r2SCAN+D3(BJ) run on C26H34N4 [#2], under 2 GPa pressure finished: conduction-band effective mass = 1.69 m_0